SiO2(101) (α-cristobalite, 4.9 single silanols/nm²), band of the antisymmetric C-H stretch of CH3 bonded to C (12 modes per cell) at the reacting site after the step O-H* + Mo(NtBu)2(NMe2)2 → O-Mo(NtBu)2(NMe2)* + HNMe2, 1.6 nm² per periodic cell by r²SCAN+rVV10 (remark: the product may have lower forms) => mean internuclear distance r of the bonds taking part in the stretch 1.093 Å, longitudinal Cartesian force constant between the bonded atoms 29.9 eV/Å²
H-covered Si(001)-2×1, band of the Ge-H stretch of GeH bonded to B, Ge and two Si (one mode per cell) at the reacting site after the step BH3(g) + H* → BH2* + H2(g) (at a surface Ge atom next to Ge), 2.4 nm² cell by rev-vdW-DF2 (remark: the product may have lower forms) => mean internuclear distance r of the bonds taking part in the stretch 1.563 Å